Ni-Ag-Cu compound NiAg2Cu5 in Pmmm, No. 47 by r2SCAN+rVV10 -> density of electronic states g(E) within roughly 0.4 eV on either side of the Fermi level 0.412 states/eV per atom